Computed values

Compound	Case	Theory	Remark	log10 of the zero-point-energy-corrected forward reaction frequency in Hz (s⁻¹) at 125 °C	log10 of the zero-point-energy-corrected forward reaction frequency in Hz (s⁻¹) at 400 °C
a regular As-As bond near the interface of Al2O3 on As-terminated GaAs(001)	1.5 Å into the GaAs from interface 2, the lower As-terminated (001) face of GaAs against Al2O3, total charge +1, reaction: among the atoms of As-H-As, a step that breaks As-H, As-As and O-Al and forms As-As, As-Al and O-H	HSE06 + transition-state theory with a kT/h prefactor	one path at one site in one model; a more direct path may be much lower; an end point may not be fully relaxed; more than one step, with one saddle converged; not checked against measurements	-17.1	-4.6
near-interface Si dangling bond (back bonds: 2 Si, 1 O) in HfO2 on Si(001)	0.6 Å into the Si from interface 2, the lower (001) face of Si against HfO2, total charge -1, reaction: Si-H → H in one of that atom's back bonds	HSE06 + transition-state theory with a kT/h prefactor	one path at one site in one model; a carrier stays in the bands, so the reacting atoms have another charge; this method missed its lab check	-12.9	-2.1